DFT results

According to r2SCAN+rVV10, TiVSnS6 (R3) has a DOS near EF (about ±0.2 eV) of 0.309 states/eV per atom.

At the TPSS level, PbSnS2 (Amm2) (remark: doubtful: it includes the strain energy of another functional's geometry) shows an E_form of -0.52 eV per atom.

At the DFT-PBEsol level, BaMn2As2O (P4/mmm) (spins up-up-down) shows a net spin moment of 0.38 μ_B/atom.

At the DFT (LDA) level, NaMnSb2 (P4/nmm) (remark: doubtful: it relaxed to a cell whose proportions differ from the given one's by over 8%) shows a DOS near EF (about ±0.2 eV) of 0.658 states/eV per atom and a maximum atom-resolved spin moment of 2.981 Bohr magnetons.

At the PET-OMAD-S (machine-learned potential) level, Ca2Cu2AsSb (Pmma) shows a volume of 21.0 Å³/atom.

According to rev-vdW-DF2, Sr2N (R-3m) (on the lattice of Ca2N) has a lowest q = 0 optical phonon frequency ν_opt (minus sign if imaginary) of 114.5 cm^-1.

According to MACE-MPA-0 (machine-learned potential), TiNb11 (Immm) has a lowest q = 0 optical phonon frequency ν_opt (minus sign if imaginary) of 92.01 cm^-1.

According to DFT-r2SCAN, MoRuIrO6 (P-3m1) (P-3m1 order with 33% unlike pairs) (remark: not the ground state) has a net spin moment of 0.22 μ_B/atom.